First-principles data

a free-standing (001) film of 6 cation layers cut from polar orthorhombic (Pca21) ZrO2, polar axis c, 1×2 cell, with 2 × (OH⁻ added on the positive face and H⁺ added on the negative face), doped with 2 Ga for Zr and 1 O vacancy per 53 Å² cell, dopants in the outermost cation layer at the polarization's negative face | one-shot HSE06 on r2SCAN+rVV10 orbitals and geometries (remark: not checked against measurements; sensitive to the arrangement of H; the k-mesh can miss a band edge) | ionisation energy E_I on the P+ side: 7.56 eV | ionization potential (IP) of the negative polar face: 6.47 eV | electron affinity (EA) on the face with positive polarisation charge: 2.71 eV | depth of the conduction band minimum below the vacuum level of the negative polar face: 1.62 eV | calculated bandgap (counting any surface states): 4.85 eV
monoclinic ZrO2 (P21/c), Si on Zr's site next to Sr on Zr's site, charge -1, spin 1/2, about C1 symmetry, nucleus: Sr with 8 O at 2.27 to 3.05 Å, part of the defect, 4.59 Å from the atom with the most spin | r2SCAN on HSE06 geometries (remark: this charge is never the stable one; the isotropic part lacks core polarization) | ⁸⁷Sr Fermi contact constant a: -5.09 MHz | axial hyperfine constant b(⁸⁷Sr) (with A∥ = a + 2b): -1.50 MHz
monoclinic HfO2 with a fluorinated (001) face carrying bridging fluorine at an areal density of 7.6 nm⁻², C atom (bonded to 3 H and C; one of 2 alike) of intact adsorbed iPrOH, 0.95 nm⁻² coverage | PBEsol ΔSCF on r2SCAN+rVV10 geometries (remark: its lab check passed, but had no case like this; one of several forms of this termination; the surface is metastable, as it has a lower form) | binding energy E_b of the carbon 1s level with respect to the vacuum level of the surface without adsorbates (calibrated to one measured line): 290.50 eV
non-crystalline In–Ga–Zn oxide with [In]:[Ga]:[Zn] = 1:1:4, In atom (with a share of the trapped electrons; neighbours O at 2.06, 2.09 and 2.13 Å; nearest metal Zn at 2.72 Å; 1.82 Å from the defect) at an O vacancy holding one H (charge -1; as H on metal; the missing O was bonded to 1 In and 2 Zn; nearest metals Zn at 1.6 Å, Zn at 1.8 Å, In at 1.8 Å, Zn at 2.8 Å and In at 2.9 Å) | r²SCAN (remark: such values missed their lab check, which had only other elements; a learned potential made the glass; metals trap two of the electrons, and in HSE06 such forms are almost never as stable as charge +1) | indium-115 quadrupolar coupling C_Q: -178 MHz | quadrupolar asymmetry parameter η_Q: 0.75
amorphous In-Zn oxide (In:Zn = 2:1), In atom (neighbours O at 2.06, 2.10, 2.11, 2.17 and 2.19 Å; nearest metal Zn at 3.17 Å; 2.39 Å from the defect) at an O vacancy (charge +2; the missing O was bonded to 2 In and 1 Zn; nearest metals In at 2.4 Å, Zn at 2.6 Å, In at 2.8 Å, In at 3.0 Å and In at 3.1 Å) | r2SCAN ΔSCF (remark: not checked against measurements; a learned potential made the glass; without the cell's charged background, about 0.2 eV higher per unit of positive charge) | In 3d core-level binding energy shift relative to the In average in the defect-free film: 0.13 eV
non-crystalline GeO2, reaction Ge-O + HCl → Ge-Cl + H-O of one molecule with one Ge-O bond, IS, molecule beside a single 1.75 Å bond chosen for low E_TS, 4 O around the attacked Ge and 2 Ge around the leaving O, whose other bond lies at 119° to this one | r2SCAN+rVV10 (remark: a learned potential made the glass) | Bader charge on the attacked Ge atom: 2.51 e | Bader charge on the leaving O atom: -1.23 e | AIM charge on the chlorine atom from the reactant molecule: -0.36 e | q_Bader(transferred H): 0.35 e
otherwise bare GaN(10-10), reaction NH3(g) + CH3* → NH2* + CH4(g) (exchange with a surface group; the molecule's H atom bonds to the surface group's C atom, and the rest of the molecule stays on the surface) at a surface Ga atom, N-H at a neighbouring site, 1.32 nm² periodic surface cell | r2SCAN+rVV10 (remark: not checked against measurements; a higher saddle may lie on the way; the barrier may be largely the molecule's release from another site; the saddle covers only a later part of the step; the saddle covers only part of the step) | reverse activation barrier measured from the adsorbed final state: 0.56 eV
clean (1-102) face of Al2O3 in the alpha phase, S atom (bonded to H and C, and to Al of the surface; donating an H bond to O) of intact adsorbed EtSH, 0.82 nm⁻² coverage | HSE06 ΔSCF on r2SCAN+rVV10 geometries (remark: its lab check passed, but had no case like this; at best metastable, as a reacted form is lower) | binding energy E_b of the sulfur 2p3/2 level with respect to the vacuum level of the surface without adsorbates (calibrated to one measured line): 168.86 eV
initially bare Si0.5Ge0.5(100), with buckled dimers (p(2×2)), after adsorbing 4.9 H per nm², removal of one surface atom as SiH4(g), 1.23 nm² cell | RPBE//r2SCAN+rVV10 (remark: not checked against measurements; an upper bound; one random arrangement of the alloy) | energy required for removal at the least strongly held site found, any ligands being taken from the surface: 2.87 eV
C adatom on Ni/Si-terminated NiSi(111) with 8.6 CO per nm² preadsorbed, lateral cell area: 1.16 nm² | rev-vdW-DF2 (remark: the surface itself rearranges) | shortest C–Si bond length between adsorbate and surface: 1.84 angstrom | shortest C–Ni bond length between adsorbate and surface: 2.11 angstrom
copper at the (001) twist boundary (Σ5) of fcc iridium, substitutional solute on the Ir site, 2.71 atoms nm⁻² | r²SCAN | closest Cu-Ir approach: 2.76 angstrom | q_Bader(Cu solute): 0.39 e | increase in normal expansion over the pure, solute-free grain boundary: -0.02 angstrom
amorphous InZnO_x (In/Zn = 5/1), O atom (bonded to 3 In at 2.09 to 2.25 Å), quenched structure 5, no defects | r2SCAN with semicore states (remark: such values missed their lab check; a learned potential made the glass) | C_Q(¹⁷O): 3.65 MHz